DFT results

GW (G₀W₀@r2SCAN) run on trigonal InGa3Al2N6 (No. 157), (10-10) surface plane, 4.8 Å thick finished: theoretical minimum direct band gap = 3.360 eV
HSE run on orthorhombic Bi3SbS6 (No. 36), (110) surface plane, 8.5 Å thick finished: theoretical minimum direct band gap = 2.210 eV
HSE run on rhombohedral SrPdF6 (No. 166) finished: theoretical minimum direct band gap = 4.482 eV, hole effective mass (harmonic mean over directions) = 4.178 m₀
HSEsol run on RbIn4I5, (100) slab, approx. thickness: 11 Å, orientation: {310} (parent cubic basis), substitution: Tl for outermost In finished: theoretical minimum direct band gap = 2.444 eV
HISS run on tetragonal Mg2SnSiAs4 (No. 82), (100) surface plane, 9.0 Å thick finished: theoretical minimum direct band gap = 1.718 eV
EV93 run on HgZn3S3Te (P3m1), (11-20) surface, 8.0 Å film finished: theoretical minimum direct band gap = 1.690 eV
DFT-LDA run on monoclinic ZrSnS3Se (No. 8), nanosheet, thickness of 2 layers (remark: doubtful: the gap is so narrow that the bands may be crossed or inverted) finished: theoretical minimum direct band gap = 0.606 eV
HSE run on KAuTe2 (P4/mbm), (100) surface, 16.1 Å film finished: theoretical minimum direct band gap = 1.630 eV